Simulation summary

Q: What does r2SCAN give for Ca₂Zn₃Ga [Cm]?
A: The shear modulus is 34 GPa and the elastic modulus (E) is 84 GPa.

Q: What does the study of a defect in HSE06 (with r2SCAN+rVV10's lattice and size correction) give for a substitutional Fe impurity at the Zn site (Fe_{Zn}) in ZnBeTe₂ [P-4m2]?
A: The HSE06 acceptor ionisation energy of the defect, measured from the top of the valence band is 1.82 eV and the distance of the deepest charge transition level from the closer band edge, calculated with HSE06 is 0.69 eV.

Q: What does r2SCAN give for a neutral O vacancy (V_{O}) in Mn₂Ti₃O₈ [C2/m]?
A: The vacancy-induced Δμ_tot is 0.25 μB.

Task: estimate the r2SCAN result for RbGdPdO₃ [C2/m].
Answer: density 6.89 g/cm³, energy above the convex hull of competing phases 9 meV per atom and cohesive energy (E_coh) 5.03 eV atom⁻¹

Task: estimate the HSEsol result for HgCd₇Al₈Sb₈Te₈ [P1].
Answer: calculated band gap 1.72 eV

Task: estimate the HSE06 result for Y₂RuO₆ [P2₁/c].
Answer: calculated Eg (direct) 1.31 eV

Task: estimate the r2SCAN with the RPA's correction result for a neutral Pt vacancy (V_{Pt}) in CaPt₅ [P6/mmm].
Answer: V_Pt formation energy (RPA-corrected) 1.24 eV

Q: What does r2SCAN give for TlTaS₃ [Pnma]?
A: The density is 6.73 g/cm³, the energy above the convex hull of competing phases is -26 meV per atom and the cohesive energy (E_coh) is 4.74 eV atom⁻¹.

Q: What does the study of adsorption in HSE06 (starting from r2SCAN+rVV10's structures) give for the (100) surface plane of AgH₇C₅O₂ [P2₁/c]?
A: The CO adsorption energy (HSE06) is 0.00 eV.

Q: What does r2SCAN give for Ag2MgSiS4 [Pmn21]?
A: The E_f is -0.78 eV atom⁻¹.

Q: What does r2SCAN give for CaAl₂As₂ [R-3m]?
A: The shear modulus is 44 GPa and the elastic modulus (E) is 108 GPa.

Task: estimate the r2SCAN result for Mg14AlSn [P-6m2].
Answer: volume 22.1 Å³/atom